Computed values

Within r2SCAN, VMn2AlO6 in R3 (remark: not the ground state) is found to have a magnetization M of 1.00 Bohr magnetons per atom.
the TiRuNiAl (110) surface in P4mm (4.3 Å film) was studied in PBE, where its density of states within about 0.2 eV of the Fermi energy equals 0.741 states/eV per atom.